In (indium), film with its surfaces parallel to the (111) planes, about 8 Å thick, with Ti for the outermost In by PBE -> WF 3.63 eV